CoPTe (space group Pmn21), neutral Te-on-P antisite, 24-atom supercell
functional: HSE06
density of states within about 0.4 eV of the Fermi level: 0.319 states/eV per atom

AgCu8Se6 (space group R-3)
functional: rMS-RPBEl
density of states within about 0.4 eV of the Fermi level: 0.535 states/eV per atom

Ti3Ni4 (space group R-3), Bi substituting for Ti, 1 in 12
functional: r2SCAN+SOC
remark: doubtful: the cells may differ in a second way, such as a distortion that only some of them made, so their differences needn't come from the stated change
density of states within about 0.4 eV of the Fermi level: 0.670 states/eV per atom

Co3Si (space group P63/mmc), Ta replacing Co, on 1 of 18 sublattice sites
functional: r2SCAN-L
density of states within about 0.4 eV of the Fermi level: 1.140 states/eV per atom

Sr3ZrFe2O9 (space group P-3m1), neutral O vacancy (next to 1 Fe and 1 Zr), 45-atom cell
functional: r2SCAN+rVV10
density of states within about 0.4 eV of the Fermi level: 0.112 states/eV per atom
spin polarisation near the Fermi level: 3.38 %
net spin moment of the cell: 25.98 μB
largest spin moment on one atom: 3.774 μB

LaRh4Ge2 (space group P42/mnm), neutral La monovacancy, 28-atom supercell
functional: r2SCAN+SOC
density of states within about 0.4 eV of the Fermi level: 0.641 states/eV per atom

Ta4Nb3V (space group P4/mmm), Pb replacing Nb (14-fold site), on 1 of 12 sublattice sites
functional: PBEsol
density of states within about 0.4 eV of the Fermi level: 1.229 states/eV per atom

Ta4CoP (space group P4/mcc), Te replacing P, on 1 of 4 sublattice sites
functional: HSE06
density of states within about 0.4 eV of the Fermi level: 0.436 states/eV per atom

WPO5 (space group C2/c), S replacing O (site 1 of 3), on 1 of 20 sublattice sites
functional: PBEsol
density of states within about 0.4 eV of the Fermi level: 0.347 states/eV per atom

Zr4TiCrN6 (space group P3m1), B replacing N (site 3 of 6), on 1 of 24 sublattice sites
functional: r2SCAN
density of states within about 0.4 eV of the Fermi level: 0.298 states/eV per atom
spin polarisation near the Fermi level: -11.07 %
net spin moment of the cell: 8.614 μB
largest spin moment on one atom: 2.358 μB

Ca2Mg3Ag (space group P63/mmc), Hg substituting for Ag, 1 in 6
functional: r2SCAN
density of states within about 0.4 eV of the Fermi level: 0.576 states/eV per atom

BaRhPd2Ga4 (space group R-3m), neutral Ga monovacancy (13-fold site), 32-atom supercell
functional: r2SCAN
density of states within about 0.4 eV of the Fermi level: 0.424 states/eV per atom